Computed values

W2SSe3 in P-3m1, P-3m1 order with 5% unlike pairs / rev-vdW-DF2 / volume: 20.2 Å³ per atom
B2 IrAl / PBE (remark: doubtful) / density of states within about 0.2 eV of the Fermi level: 0.242 states/eV per atom